rhombohedral B$_{3}$C$_{3}$Ca [R3m], Ce on the Ca site, substituted fraction x = 1/4; r2SCAN; near-Fermi-level density of states (DOS, window half-width ≈ 0.4 eV): 0.280 states/eV per atom
orthorhombic AuBeSb [Cmc2$_{1}$], neutral antisite Au on the Sb sublattice, 24-atom simulation cell; MS2; near-Fermi-level density of states (DOS, window half-width ≈ 0.4 eV): 0.207 states/eV per atom
trigonal CN$_{3}$Nb$_{2}$Ta$_{2}$ [P3m1]; vdW-DF; near-Fermi-level density of states (DOS, window half-width ≈ 0.4 eV): 0.327 states/eV per atom
Ti3W [Fm-3m]; PBEsol; near-Fermi-level density of states (DOS, window half-width ≈ 0.4 eV): 1.803 states/eV per atom
orthorhombic Mo$_{2}$S$_{8}$VW [Pmm2], As on the S site (next to 1 Mo and 2 W), As doping level: 6.25%; r2SCAN+D3(BJ) (remark: doubtful); near-Fermi-level density of states (DOS, window half-width ≈ 0.4 eV): 0.355 states/eV per atom
orthorhombic NbSi$_{8}$Ti$_{4}$Zr$_{3}$ [Pmm2]; PBE; near-Fermi-level density of states (DOS, window half-width ≈ 0.4 eV): 0.580 states/eV per atom
LaIrP [I41md], Se substituting for P, 1 in 10; PBE; near-Fermi-level density of states (DOS, window half-width ≈ 0.4 eV): 0.582 states/eV per atom
L12 NbZn$_{3}$ [Pm$\bar{3}$m], neutral Nb vacancy, 32-atom simulation cell; optB88-vdW; near-Fermi-level density of states (DOS, window half-width ≈ 0.4 eV): 0.419 states/eV per atom